compound; symmetry; method; basal-plane electron mobility at 300 K [cm² V⁻¹ s⁻¹]; average electron mobility perpendicular to the stress at 300 K [cm² V⁻¹ s⁻¹]; hole mobility in the ab plane at 300 K [cm² V⁻¹ s⁻¹]; mean transverse hole mobility μh (⊥ loading axis, T = 300 K) [cm² V⁻¹ s⁻¹]; lab value
Ge3Si; P-4m2; PBEsol on HSE06 bands + SOC; 14190; 14190; 1664; 1664; Si0.25Ge0.75 (alloy, Fd-3m): electron mobility 370 cm²/(V s) (2.9e+16 carriers per cm³)